{"compound": "(11-20) rhombohedral Al4C3 surface", "space_group": "#166", "system": "thickness t = 5.0 Å", "method": "B3LYP", "theoretical smallest direct gap [eV]": 1.548}
{"compound": "(100) Sn2La surface", "space_group": "#65", "system": "thickness t = 9.1 Å", "method": "DFT-PBEsol", "remark": "doubtful", "DOS near EF (about ±0.2 eV) [states/eV per atom]": 0.345}
{"compound": "SnAl2Ga2O8", "space_group": "#12", "method": "DFT (LDA)", "theoretical widest band gap in the vicinity of the Fermi level [eV]": 2.925, "theoretical highest occupied to lowest unoccupied eigenvalue gap [eV]": 2.925}
{"compound": "hcp Pt", "space_group": "P63/mmc", "system": "(10-10) surface, 4.8 Å film", "method": "MEAM (force field)", "γ_surf [J m-2]": 1.28, "expt.": "Pt (phase not stated): mean surface energy = 2.28 J/m² (at melting point)"}
{"compound": "GaNiS2Cl2", "system": "two-dimensional crystal", "method": "DFT-PBEsol", "net magnetization [μB per atom]": 0.01}
{"compound": "beta-InSe", "system": "P(Se) defect, 1 in every 16 substituted", "method": "B3LYP", "remark": "doubtful", "net spin magnetisation per cell [Bohr magnetons]": 0.500, "highest spin moment of any atom [Bohr magnetons]": 0.143}
{"compound": "hexagonal perovskite NiRbCl3", "method": "MACE-MPA-0+D3(BJ) (machine-learned potential)", "remark": "not the ground state", "bulk modulus K [GPa]": 22}
{"compound": "(001) PdPtTe4 surface", "space_group": "#14", "system": "thickness t = 9.9 Å", "method": "DFT-HSE06", "theoretical band-gap energy [eV]": 0.00}
{"compound": "HfCoIrSi2", "space_group": "Cmme", "system": "(110) surface, 9.5 Å film", "method": "WC", "DOS near EF (about ±0.2 eV) [states/eV per atom]": 0.626, "highest spin moment of any atom [Bohr magnetons]": 0.018}
{"compound": "Ti2ZrHfO8", "space_group": "#115", "method": "PBEsol0", "theoretical band-gap energy [eV]": 4.59}
{"compound": "Ni2LaGe2", "space_group": "#69", "method": "DFT-PBE", "remark": "doubtful", "DOS near EF (about ±0.4 eV) [states/eV per atom]": 0.757}
{"compound": "(110) chalcopyrite GaCuSe2 surface", "system": "thickness t = 4.0 Å", "method": "DFT-PBE", "γ_surf [J m-2]": 0.26}